Computed values

According to r²SCAN-D4//ωB97X-D3(BJ), gaseous Ta(NEt2)2 (name: bis(diethylamido)tantalum) (remark: not checked against measurements) has a vertical ionization potential of 5.37 eV.
At the PBE0-D3(BJ)//ωB97X-D3(BJ) level, gaseous Al(vinyl)3 (name: trivinylaluminium) (remark: not checked against measurements) shows a vertical ionization potential of 9.43 eV, an adiabatic ionization potential of 8.67 eV, an adiabatic electron affinity E_ea of 0.38 eV and an anion vertical electron detachment energy (VEDE) of 0.97 eV.
At the r²SCAN-D4//ωB97X-D3(BJ) level, gaseous BCl2(NSi2H6) (name: dichloro(disilylamino)borane) (remark: this method's mean absolute error is over its lab check's limit) shows a vertical ionization potential of 9.98 eV.
According to CCSD(T)//ωB97X-D3(BJ), gaseous P(SiH3) (name: (silyl)phosphorus) (remark: not checked against measurements) has a vertical ionization potential of 9.66 eV, an adiabatic ionisation energy to the rearranged cation of 8.09 eV, a vertical first electron affinity of 1.45 eV, an adiabatic electron affinity E_ea of 1.62 eV and an anion vertical electron detachment energy (VEDE) of 1.76 eV.
According to r²SCAN-D4//ωB97X-D3(BJ), gaseous Co(EtCp) (name: (ethylcyclopentadienyl)cobalt) has a vertical ionization potential of 6.49 eV and an adiabatic ionization potential of 6.44 eV.
According to CCSD(T)//ωB97X-D3(BJ), gaseous CuCl(SMe2) (name: chloro(dimethyl sulfide)copper) (remark: not checked against measurements) has a vertical ionization potential of 9.27 eV, an adiabatic ionization potential of 9.13 eV, an AEA (anion rearranges) of 0.95 eV and an anion vertical detachment energy (after anion rearrangement) of 3.09 eV.
According to B2GP-PLYP-D3(BJ)//ωB97X-D3(BJ), gaseous SiCl(NH2) (name: amidochlorosilicon) (remark: not checked against measurements) has a vertical ionization potential of 9.42 eV, an adiabatic ionization potential of 8.88 eV, an adiabatic electron affinity E_ea of 0.14 eV and an anion vertical electron detachment energy (VEDE) of 1.07 eV.
According to r²SCAN-D4//ωB97X-D3(BJ), gaseous GeHMe2Cl (name: chlorodimethylgermane) (remark: not checked against measurements) has a vertical ionization potential of 10.07 eV and an adiabatic ionization potential of 9.59 eV.
At the ωB97M-V//ωB97X-D3(BJ) level, gaseous CoCl2(C2H4) (name: dichloro(ethylene)cobalt) (remark: not checked against measurements) shows a vertical ionization potential of 9.81 eV, a vertical first electron affinity of 1.99 eV, an adiabatic electron affinity E_ea of 2.49 eV and an anion vertical electron detachment energy (VEDE) of 3.08 eV.
According to PBE0-D3(BJ)//ωB97X-D3(BJ), gaseous SnCl3(NSi2H6) (name: trichloro(disilylamido)tin) (remark: not checked against measurements) has a vertical ionization potential of 9.80 eV, a vertical first electron affinity of 1.01 eV, an adiabatic electron affinity E_ea of 2.32 eV and an anion vertical electron detachment energy (VEDE) of 3.71 eV.
According to B2GP-PLYP-D3(BJ)//ωB97X-D3(BJ), gaseous Ru(OAc)2 (name: bis(acetato)ruthenium) (remark: not checked against measurements) has a vertical ionization potential of 8.08 eV, an adiabatic ionization potential of 7.85 eV, a vertical first electron affinity of 1.10 eV, an adiabatic electron affinity E_ea of 1.19 eV and an anion vertical electron detachment energy (VEDE) of 1.30 eV.
At the r²SCAN-D4//ωB97X-D3(BJ) level, gaseous CuCp(PF3) (name: (cyclopentadienyl)(trifluorophosphine)copper) (remark: not checked against measurements) shows a vertical ionization potential of 8.05 eV, an adiabatic ionization potential of 7.84 eV, an adiabatic electron affinity E_ea of 0.29 eV and an anion vertical electron detachment energy (VEDE) of 2.80 eV.
According to r²SCAN-D4//ωB97X-D3(BJ), gaseous CoCl(NH2) (name: amidochlorocobalt) (remark: not checked against measurements; an electronic state is unsure) has a vertical ionization potential of 8.96 eV, a vertical first electron affinity of 1.65 eV and an adiabatic electron affinity E_ea of 1.70 eV.
According to PBE0-D3(BJ)//ωB97X-D3(BJ), gaseous GeH3Et (name: ethylgermane) (remark: not checked against measurements) has a vertical ionization potential of 10.36 eV and an adiabatic ionization potential of 9.28 eV.
At the ωB97M-V//ωB97X-D3(BJ) level, gaseous Zn(OSiH3) (name: (siloxo)zinc) (remark: not checked against measurements) shows a vertical ionization potential of 8.97 eV, a vertical first electron affinity of 1.85 eV, an adiabatic electron affinity E_ea of 2.12 eV and an anion vertical electron detachment energy (VEDE) of 2.52 eV.
At the PBE0-D3(BJ)//ωB97X-D3(BJ) level, gaseous InMeCl2 (name: dichloro(methyl)indium) (remark: not checked against measurements) shows a vertical ionization potential of 10.42 eV, an adiabatic ionization potential of 9.77 eV, a vertical first electron affinity of 0.33 eV, an adiabatic electron affinity E_ea of 1.61 eV and an anion vertical electron detachment energy (VEDE) of 2.59 eV.
At the ωB97M-V//ωB97X-D3(BJ) level, gaseous SnCl2(NH2)2 (name: diamidodichlorotin) (remark: not checked against measurements) shows a vertical ionization potential of 10.37 eV, an adiabatic ionization potential of 9.30 eV, a vertical first electron affinity of 0.04 eV, an adiabatic electron affinity E_ea of 1.57 eV and an anion vertical electron detachment energy (VEDE) of 3.07 eV.
At the r²SCAN-D4//ωB97X-D3(BJ) level, gaseous SiMe3(SH) (name: trimethyl(sulfanyl)silane) (remark: not checked against measurements) shows a vertical ionization potential of 8.99 eV and an adiabatic ionization potential of 8.81 eV.
According to B2GP-PLYP-D3(BJ)//ωB97X-D3(BJ), gaseous SbF2Br (name: bromodifluoroantimony) (remark: not checked against measurements) has a vertical ionization potential of 11.03 eV, an adiabatic ionization potential of 10.60 eV, a vertical first electron affinity of 0.24 eV, an adiabatic electron affinity E_ea of 1.53 eV and an anion vertical electron detachment energy (VEDE) of 3.27 eV.
At the ωB97M-V//ωB97X-D3(BJ) level, gaseous Ge(O)Me2 (name: dimethyloxogermanium) (remark: not checked against measurements) shows a vertical ionization potential of 9.10 eV, an adiabatic ionization potential of 8.75 eV, an adiabatic electron affinity E_ea of 0.66 eV and an anion vertical electron detachment energy (VEDE) of 1.61 eV.
At the B2GP-PLYP-D3(BJ)//ωB97X-D3(BJ) level, gaseous TiCl(OMe)3 (name: chlorotrimethoxotitanium) (remark: not checked against measurements) shows a vertical ionization potential of 10.38 eV, an adiabatic ionization potential of 9.37 eV, an adiabatic electron affinity E_ea of 0.73 eV and an anion vertical electron detachment energy (VEDE) of 1.48 eV.
According to B2GP-PLYP-D3(BJ)//ωB97X-D3(BJ), gaseous Nb(O)H2 (name: dihydridooxoniobium) (remark: not checked against measurements) has a vertical ionization potential of 8.26 eV, a vertical first electron affinity of 0.81 eV and an adiabatic electron affinity E_ea of 1.38 eV.
According to r²SCAN-D4//ωB97X-D3(BJ), gaseous TiCl(OH)3 (name: chlorotrihydroxotitanium) (remark: not checked against measurements) has a vertical ionization potential of 10.59 eV, an adiabatic ionization potential of 10.28 eV, a vertical first electron affinity of 0.09 eV, an adiabatic electron affinity E_ea of 0.74 eV and an anion vertical electron detachment energy (VEDE) of 1.42 eV.
At the B2GP-PLYP-D3(BJ)//ωB97X-D3(BJ) level, gaseous CFClI2 (name: chlorofluorodiiodomethane) shows a vertical ionization potential of 9.40 eV.
According to r²SCAN-D4//ωB97X-D3(BJ), gaseous ZrMeCl2 (name: dichloro(methyl)zirconium) (remark: not checked against measurements) has a vertical ionization potential of 7.57 eV, an adiabatic ionization potential of 7.22 eV and a vertical first electron affinity of 0.80 eV.
According to ωB97M-V//ωB97X-D3(BJ), gaseous Hf(EtCp)(NMe2) (name: (dimethylamido)(ethylcyclopentadienyl)hafnium) (remark: not checked against measurements; spin-contaminated) has a vertical ionization potential of 5.99 eV, an adiabatic ionisation energy to the rearranged cation of 5.19 eV, a vertical first electron affinity of 0.18 eV, an adiabatic electron affinity E_ea of 0.24 eV and an anion vertical electron detachment energy (VEDE) of 0.29 eV.
According to B2GP-PLYP-D3(BJ)//ωB97X-D3(BJ), gaseous BCl(OtBu) (name: (tert-butoxo)chloroboron) (remark: not checked against measurements) has a vertical ionization potential of 7.84 eV, an adiabatic ionization potential of 6.00 eV, a vertical first electron affinity of 0.21 eV, an EA (adiabatic, anion made up of loosely associated fragments) of 1.19 eV and a vertical detachment energy of the anion (weakly bound fragments) of 4.36 eV.
According to ωB97M-V//ωB97X-D3(BJ), gaseous CBr2I2 (name: dibromodiiodomethane) has a vertical ionization potential of 9.30 eV.
According to r²SCAN-D4//ωB97X-D3(BJ), gaseous TiMe4 (name: tetramethyltitanium) (remark: not checked against measurements) has a vertical ionization potential of 9.01 eV, an adiabatic ionisation energy to the rearranged cation of 7.27 eV, a vertical first electron affinity of 0.04 eV, an adiabatic electron affinity E_ea of 0.40 eV and an anion vertical electron detachment energy (VEDE) of 0.71 eV.
According to r²SCAN-D4//ωB97X-D3(BJ), gaseous AlMe2(NCO) (name: (isocyanato)dimethylaluminium) (remark: not checked against measurements) has a vertical ionization potential of 9.39 eV, an adiabatic ionization potential of 9.16 eV, an adiabatic electron affinity E_ea of 0.52 eV and an anion vertical electron detachment energy (VEDE) of 1.42 eV.
According to B2GP-PLYP-D3(BJ)//ωB97X-D3(BJ), gaseous TiCl3(SMe) (name: trichloro(methanethiolato)titanium) (remark: not checked against measurements) has a vertical ionization potential of 9.71 eV, an adiabatic ionization potential of 9.22 eV, a vertical first electron affinity of 1.85 eV, an adiabatic electron affinity E_ea of 2.35 eV and an anion vertical electron detachment energy (VEDE) of 2.63 eV.
According to ωB97M-V//ωB97X-D3(BJ), gaseous GaMe2(SMe) (name: (methanethiolato)dimethylgallium) (remark: not checked against measurements) has a vertical ionization potential of 8.83 eV, an adiabatic ionization potential of 8.36 eV, an adiabatic electron affinity E_ea of 0.11 eV and an anion vertical electron detachment energy (VEDE) of 1.06 eV.